formula	space group	case	method	result	lab value
low cristobalite (SiO2)	-	(001) surface, 7.1 Å slab	DFT-LDA	ionization energy 8.37 eV	SiO2 (amorphous): ionisation energy 9.4 eV
CdCr2Se4	I41/amd	Fe_Cd, 1 out of 4	r2SCAN meta-GGA	net spin moment of the cell 28 μB; largest spin moment on one atom 3.385 μB	-
H2NiO2	P-3m1	sheet, 2 layers	DFT-LDA	cleavage energy 1.07 J/m2	-
SrWO4	C2/c	-	HSE06 hybrid DFT	calculated widest gap near the Fermi level 5.923 eV; calculated gap between filled and empty levels 5.923 eV	-